DFT results

Task: estimate the PBEsol result for a (001) slab of SrPtH<sub>4</sub> (space group #71) (film 3.5 angstroms in thickness).
Answer: surface energy per unit area 0.32 J m-2

Q: What does HSE03 give for iron on the aluminum site (3-fold site) in nickel trialuminide (space group #62) (x_Fe = 8.33%)?
A: The electronic density of states near the Fermi level (within about 0.4 eV) is 0.200 states/eV per atom.

Q: What does OFR2 give for Cu substituting for Ru in V5RuGe2 (space group P-4m2) (1 in 4) (remark: doubtful: it includes the strain energy of another functional's geometry)?
A: The substitutional energy is 1.92 eV.

Task: estimate the PET-OMat-S+D3(BJ) (machine-learned potential) result for ZrSHBr (space group R3m).
Answer: B<sub>0</sub> 44 GPa

Task: estimate the r2SCAN result for a neutral vacancy on the aluminum sublattice (9-fold site) in Ca<sub>3</sub>Al<sub>4</sub>Sn<sub>2</sub> (space group #157) (supercell of 54 atoms).
Answer: average outward relaxation of the first-neighbor shell around the defect -0.080 angstrom and maximum change in position of a host atom 0.375 angstrom

Q: What does PET-OMat-S+D3(BJ) (machine-learned potential) give for a (100) slab of YSc<sub>4</sub>AlN<sub>6</sub> (space group #12) (film 9.5 angstroms in thickness) (remark: doubtful: the cell's symmetry or starting geometry may have kept it from a lower structure)?
A: The surface energy per unit area is 3.03 J m-2.

Task: estimate the CHGNet 0.3.0 (machine-learned potential) result for a (0001) slab of D019 Co<sub>3</sub>Pt (film 6.1 angstroms in thickness).
Answer: surface energy per unit area 1.19 J m-2

Q: What does PET-OMAD-S (machine-learned potential) give for ScTa3Nb5 (space group Imm2)?
A: The B<sub>0</sub> is 131 GPa.

Q: What does HSE06 give for Fe2RuNi2Cu (space group C2)?
A: The electronic density of states near the Fermi level (within about 0.4 eV) is 0.420 states/eV per atom, the spin polarization P close to the Fermi level is -16.07 % and the largest atomic spin magnetic moment is 3.370 μB.

Task: estimate the PBEsol result for ZrCo2Al (space group Fm-3m).
Answer: electronic density of states near the Fermi level (within about 0.4 eV) 0.590 states/eV per atom, spin polarization P close to the Fermi level 33.70 % and largest atomic spin magnetic moment 0.574 μB

Q: What does r2SCAN give for Nb<sub>2</sub>Pd (space group #69)?
A: The electronic density of states near the Fermi level (within about 0.2 eV) is 0.686 states/eV per atom and the Fermi velocity averaged over the Fermi surface is 5.263 10⁵ m/s.

Q: What does r2SCAN+D3(BJ) give for Li substituting for Zn (site 2 of 2) in CdZn3Se4 (space group Pmm2) (1 in 12) (remark: doubtful)?
A: The substitutional energy is 0.16 eV.